Simulation summary

At the r²SCAN+rVV10 level, a monoclinic TiSi2O6(110) slab (C2/c, monoclinic) shows a surface energy of 1.54 J/m2.
According to r²SCAN, a hexagonal Ca2Pd6P3(31-40) slab (P-62m, hexagonal) has a surface energy of 1.10 J/m2.
According to GGA-PBEsol, an orthorhombic Ti3GaC(150) slab (Cmcm, orthorhombic) has a surface energy of 2.30 J/m2.
At the r²SCAN level, the (100) surface of Rh5Ga6 (Immm) shows a surface energy of 1.31 J/m2.
At the r²SCAN+rVV10 level, a tetragonal Mg2VRh5B2(310) slab (P4/mbm, tetragonal) shows a surface energy of 2.45 J/m2.
At the r²SCAN level, a tetragonal CuAlSnSe4(001) slab (I-4, tetragonal) shows a surface energy of 0.54 J/m2.
According to r²SCAN, a monoclinic cadmium thiogermanate(100) slab (Cc, monoclinic) has a surface energy of 0.41 J/m2.
According to r²SCAN, a cubic Pd6Ag2S(110) slab (Fm-3m, cubic) has a surface energy of 1.26 J/m2.
At the r²SCAN level, a hexagonal GdPdIn(20-21) slab (P-62m, hexagonal) shows a surface energy of 1.16 J/m2.
At the r²SCAN level, a rhombohedral ScInF6(10-14) slab (R-3, rhombohedral) shows a surface energy of 0.89 J/m2.
According to r²SCAN, an orthorhombic YCoNi(101) slab (Imma, orthorhombic) has a surface energy of 1.67 J/m2.
At the r²SCAN level, an orthorhombic Mn3Fe3Cu2(100) slab (Pmmm, orthorhombic) shows a surface energy of 2.00 J/m2.
According to r²SCAN, a triclinic silver dimolybdate(1-11) slab has a surface energy of 0.37 J/m2.
According to r²SCAN+rVV10, a monoclinic Y2Zn5Si(113) slab (P21/m, monoclinic) has a surface energy of 1.45 J/m2.
At the r²SCAN level, the (3-2-12) surface plane of keithconnite (Pd20Te7) shows a surface energy of 0.88 J/m2.
According to r²SCAN+rVV10, the (0001) surface of La4Ir2I3 (P-3m1) has a surface energy of 0.12 J/m2.